Simulation summary

We ran RPBE on diffusion of the interstitial N along the coincidence interface of C54 TiSi2(001) with Ru(0001) (matched at 1:3 surface cells, rotated by 29.9°, Ru strained by 2% and 1.4%, with a the shortest axis and c the longest) (remark: the same calculation in r2SCAN missed its lab check; an idealized interface) and found that its segregation energy from the same defect in bulk TiSi2 (negative if bound) is -0.29 eV. When diffusion of the pair of substitutional B and a vacancy on Si sites along the (011) twin boundary in C54 TiSi2 (with a the shortest axis and c the longest) is calculated with GGA-PBEsol (remark: not checked against measurements), the segregation energy from the same defect in bulk TiSi2 (negative if bound) is -0.57 eV.